Simulation summary

Formula; Symmetry; Case; Functional; Remark; Result
Sn4S7Se; R3m; at 4.5 gigapascals; r2SCAN; without LO-TO splitting; highest zone-center phonon frequency 336 cm-1
CdZnHg2Se3Te; Cm; -; WC; -; energy of mixing from CdZn3Se3Te and CdHg3Se3Te in the Cm structure 10.31 meV/atom